[r²SCAN+U] orthorhombic CaCoO(AsO4) in P2_12_12_1: K/G = 1.63, vl = 5.92 km s⁻¹, vt = 3.44 km s⁻¹, Debye velocity = 3.82 km s⁻¹, TD = 493 K, κ_min = 1.3 W/m·K
[r2SCAN] tetragonal Ti2PdSn in I4/mmm: K/G = 3.36
[r²SCAN+U+rVV10] triclinic Mn(SO4)2 in P-1: K/G = 1.30, vl = 5.03 km s⁻¹, vt = 3.10 km s⁻¹, Debye velocity = 3.42 km s⁻¹, TD = 449 K, κ_min = 1.2 W/m·K
[r2SCAN] rhombohedral La6RuRhIn2 in R-3: K/G = 2.89
[r2SCAN] cubic Ba6Ni25S27 in Pm-3m (remark: metallic, and in good metals electrons carry most of the heat): K/G = 3.86, vl = 4.22 km s⁻¹, vt = 1.85 km s⁻¹, Debye velocity = 2.09 km s⁻¹, TD = 241 K, κ_min = 0.66 W/m·K
[r2SCAN] La2HfPt3Ge4 in P-4m2 (remark: metallic, and in good metals electrons carry most of the heat): K/G = 4.24, vl = 3.89 km s⁻¹, vt = 1.65 km s⁻¹, Debye velocity = 1.87 km s⁻¹, TD = 204 K, κ_min = 0.54 W/m·K
[r2SCAN] monoclinic La3CoGa2 in C2/c (remark: metallic, and in good metals electrons carry most of the heat): K/G = 2.64, vl = 3.56 km s⁻¹, vt = 1.79 km s⁻¹, Debye velocity = 2.00 km s⁻¹, TD = 202 K, κ_min = 0.45 W/m·K
[r2SCAN] Ca2GeN in Cmcm (remark: metallic, and in good metals electrons carry most of the heat): K/G = 2.35, vl = 5.13 km s⁻¹, vt = 2.67 km s⁻¹, Debye velocity = 2.99 km s⁻¹, TD = 330 K, κ_min = 0.80 W/m·K